DFT results

Random substitution of molybdenum by tantalum in molybdenum [Im-3m, No. 229] (N<sub>defects</sub>/N<sub>sites</sub> = 25.0/100, static ions, directional average) was studied in PBEsol + Kubo-Greenwood (remark: the extrapolation to zero broadening is over 20% unsure; spin-orbit coupling, which is left out, would probably raise it), where its residual electrical resistivity equals 6.4 μΩ·cm and its residual resistivity per unit defect concentration equals 0.26 μΩ cm per % of sites.